First-principles data

HSE gives Th3Sb4 (space group I-43d) a calculated band-gap energy of 0.2 eV.